Calculated properties

1. Si (space group Fd-3m), interstitial Ag at the perfect screw dislocation, Burgers vector 1/2⟨110⟩, line along ⟨110⟩, core structure: glide set, reconstructed with a double period, one defect per 15.4 Å of line: dielectric-dependent r2SCAN hybrid on r2SCAN geometries (remark: the same calculation in r2SCAN missed its lab check; the clean core has a lower form, which was corrected for) dislocation binding energy of the defect with charge +1, positive if attractive 1.48 eV
2. SiC (space group F-43m), Sn on Si's site at the C core of the 90° Shockley partial, Burgers vector 1/6⟨112⟩, line along ⟨110⟩, glide plane (111), core structure: glide set, with the double-period reconstruction, one defect per 12.3 Å of line: r2SCAN meta-GGA (remark: this method missed its lab check in Si) dislocation binding energy of the defect with charge 0, positive if attractive 1.02 eV
3. AlN (space group P6_3mc), interstitial Li at the core of the pure screw threading dislocation with b = [0001], b = [0001], line direction [0001], lowest-energy core found, one defect every 10.0 Å along the line: r2SCAN meta-GGA (remark: this method missed its lab check in Si; the core shifts or is rebuilt, so it depends on the defects' spacing) binding energy to the dislocation (positive = attractive) at a Fermi level 1.18 eV above the VBM 2.72 eV, binding energy to the dislocation (positive = attractive) at a Fermi level 3.33 eV above the VBM 4.12 eV
4. C (space group Fd-3m), 90° Shockley partial dislocation with an H interstitial, Burgers vector 1/6⟨112⟩, line along ⟨110⟩, glide plane (111), core structure: glide set, with the double-period reconstruction, one defect per 10.1 Å of line: HSE06 on r2SCAN geometries (remark: the same calculation in r2SCAN missed its lab check in Si) binding energy to the dislocation (positive = attractive) at a Fermi level 0.01 eV above the VBM 2.32 eV, binding energy to the dislocation (positive = attractive) at a Fermi level 4.81 eV above the VBM 3.48 eV